Simulation summary

a free-standing (110) film of 2 cation layers cut from tetragonal (P42/nmc) Hf0.5Zr0.5O2, indexed on a 3.6 × 3.6 × 5.2 Å cell, Hf and Zr in alternate planes, bare, held to its symmetry
functional: r²SCAN+rVV10
remark: not checked against measurements; keeps its phase only while its symmetry is held; the k-mesh can miss a band edge
electron affinity (from the bulk band edge, mean of both faces): 3.93 eV

unsupported 8-cation-layer (101) slab cleaved from ferroelectric o-ZrO2 (Pca21), polar axis: c, biaxial strain: +1.5%, adsorbates per 38 Å² cell: 1 OH⁻ (positive face) + 1 H⁺ (negative face)
functional: HSE06 on r²SCAN+rVV10 geometries
remark: not checked against measurements; sensitive to the arrangement of H; the k-mesh can miss a band edge
electron affinity (from the bulk band edge, polarization's positive face): 2.81 eV
electron affinity (from the bulk band edge, polarization's negative face): 1.14 eV

vacuum-separated HfO2 (100) slab containing 6 cation planes and constructed from the nonpolar orthorhombic structure (space group Pbcn), 4.9 × 5.7 × 5.2 Å cell setting, -1.5% equibiaxial strain, adsorbate-free
functional: HSE06 on r²SCAN+rVV10 geometries
remark: not checked against measurements; the k-mesh can miss a band edge
electron affinity (from the bulk band edge, mean of both faces): 2.08 eV